Simulation summary

crystal & symmetry & system & functional & remark & result \\
\hline
SiO2 & Ibam & electrons & HSE06+SOC & - & thermopower S with 1e+18 carriers/cm³ at 300 K -405 uV/K; thermopower S with 1e+19 carriers/cm³ at 300 K -214 uV/K; thermopower S with 1e+20 carriers/cm³ at 300 K -70 uV/K \\
ZnSnSbP & Cc & electrons & r2SCAN+SOC & The undoped crystal's own electrons and holes change the coefficient by 10 μV/K or more up to 10¹⁸ per cm³ at 900 K, and the second set's often at heavier doping and lower temperature too. Those values hang on the gap, and on giving electrons and holes the same relaxation time. r2SCAN usually makes a gap too narrow. HSE06 gives these bands a gap of 0.91 eV & thermopower S with 1e+18 carriers/cm³ at 300 K -282 uV/K; thermopower S with 1e+19 carriers/cm³ at 300 K -153 uV/K; thermopower S with 1e+20 carriers/cm³ at 300 K -82 uV/K; thermopower S with 1e+21 carriers/cm³ at 300 K -41 uV/K \\
W$_2$InRbO$_8$ & P$\bar{3}$m1 & n-type carriers & r2SCAN+SOC & The electrons are so heavy that they may hop rather than move in bands, which the calculation assumes & thermopower S with 1e+18 carriers/cm³ at 300 K -771 uV/K; thermopower S with 1e+19 carriers/cm³ at 300 K -573 uV/K; thermopower S with 1e+20 carriers/cm³ at 300 K -374 uV/K; thermopower S with 1e+21 carriers/cm³ at 300 K -171 uV/K \\
MgLa$_2$GeO$_6$ & R$\bar{3}$ & hole-type charge carriers & r2SCAN+SOC & - & thermopower S with 1e+18 carriers/cm³ at 300 K 777 uV/K; thermopower S with 1e+19 carriers/cm³ at 300 K 578 uV/K; thermopower S with 1e+20 carriers/cm³ at 300 K 380 uV/K; thermopower S with 1e+21 carriers/cm³ at 300 K 186 uV/K \\